First-principles data

- C₂H₇N₇O (P2₁/c, No. 14): r2SCAN+rVV10 electron density of states mass 12 m_e, effective density of conduction states at 300 K 1.1e+21 per cm³, distance to the next conduction band 0.00 eV, hole mass 45 m_e, hole density of states mass 17 m_e, effective density of valence states at 300 K 1.7e+21 per cm³
- Sc6IrPt5 (Cmmm): r²SCAN states at the Fermi level 0.51 per eV per atom
- Sr₃Ga₃Ge₂TaO₁₄ (P321, No. 150): r²SCAN quadrupole coupling size (Ga) 24.3 MHz, highest NQR line (Ga) 12.1 MHz, field gradient Vzz (Ge) -6.83 ×10²¹ V/m², field gradient's asymmetry (Ge) 0.00, quadrupole coupling size (Ge) 32.4 MHz, highest NQR line (Ge) 5.40 MHz
- BaLa₃S₄ (P6₃/mmc, No. 194): r2SCAN+rVV10 states at the Fermi level per eV per atom of its element (Ba 5d) 0.44, states at the Fermi level per eV per atom of its element (La 5d) 0.80, states at the Fermi level per eV per atom of its element (La 4f) 0.18, states at the Fermi level per eV per atom of its element (S 3p) 0.056
- Co2Mn3Cr3O16 (Cm): r2SCAN+U electrons per atom (filled shells, O 2p) 4.8, band centre from the Fermi level (filled shells, O 2p) -3.48 eV
- Pt₉Sn₂Ge (P4/mmm, No. 123): r²SCAN formation energy -0.33 eV per atom
- ZnTeO₄ (C2/c, No. 15): r²SCAN r2SCAN gap without the coupling 2.23 eV
- Ag₅Cr₂F₁₂ (C2/m, No. 12): HSE calculated band gap 1.93 eV
- CdIn₂I₂Cl₂ (C2/m, No. 12): r2SCAN+rVV10 electron mass within layers 0.71 m_e, electron density of states mass 1.7 m_e, effective density of conduction states at 300 K 5.7e+19 per cm³, distance to the next conduction band 0.77 eV, hole mass 1.4 m_e, hole mass within layers 2.2 m_e
- LaNi4Zn (P-6m2): r²SCAN shear modulus 54.4 GPa, Young's modulus 144 GPa, Poisson ratio 0.32, density 8.36 g/cm³, hydrostatic bulk modulus 135 GPa, universal anisotropy index 0.19
- Nb₅Si₃N (P6₃/mcm, No. 193): r²SCAN interband ε2 (3 eV) 15, interband ε2 (5 eV) 13
- columbite-(Mn) (manganese niobate): r2SCAN+U electron density of states mass 14 m_e, effective density of conduction states at 300 K 1.4e+21 per cm³, distance to the next conduction band of its spin 0.00 eV, hole mass 9.4 m_e, hole density of states mass 8.4 m_e, effective density of valence states at 300 K 6.1e+20 per cm³